- europium(II) molybdate (space group I4_1/a, tetragonal): r²SCAN+U shear modulus of elasticity 39 GPa, E-modulus 101 GPa